Calculated properties

## gaseous SeCl2⁺, doublet, cation of: selenium dichloride
ωB97X-D3(BJ) results
ZPE: 0.074 eV

## gaseous HfCl3(SMe)⁺, doublet, cation of: trichloro(methanethiolato)hafnium
ωB97X-D3(BJ) results
ZPE: 1.140 eV